Compound & Symmetry & System & Method & Result \\
\hline
HfSe2Te4VZr & #1 & - & rVV10 & DOS near EF (about ±0.4 eV) 0.524 states/eV per atom; spin polarization near the Fermi level 53.83 %; largest local spin magnetic moment μ_spin 1.557 Bohr magnetons; energy of mixing ΔE_mix (reference states: HfZrVTe6 and HfZrVSe6, both in space group R3) 7.057 meV atom⁻¹ \\
AgIn3Ti4 & #69 & Cd_In (next to 4 Ag and 8 Ti), 1 out of 12 & PET-OMAD-S (machine-learned potential) & energy of substitution 0.56 eV \\
BaCu2Pt3 & #191 & Vac_Cu⁰, 36-atom simulation cell & GGA-PBEsol & DOS near EF (about ±0.4 eV) 0.556 states/eV per atom \\
CoNi & #187 & (11-20)-oriented surface, 6.1-Å-thick slab & MEAM (force field) & γ_surf 2.00 J/m2 \\
AlB2 & - & thin film exposing the (10-11) face, ≈10 Å thick, Al → In substitution at the outermost Al sites & sX-LDA & calculated E_gap 0.00 eV \\
Ru6SiV5 & #65 & Va_V⁰ (next to 8 Ru), 36-atom simulation cell & r2SCAN+SOC & DOS near EF (about ±0.4 eV) 0.909 states/eV per atom \\
AuCo2Sc4 & #166 & (0001)-oriented surface, 14.2-Å-thick slab & r²SCAN & work function φ 2.73 eV \\
Ge3Si & P21/m & neutral Ge vacancy (site 1 of 3), under +2% of biaxial strain in the (001) plane ({10-10} on the underlying hexagonal axes), 32-atom cell, Ge-rich & MACE-MPA-0 (machine-learned potential) & formation enthalpy 2.26 eV \\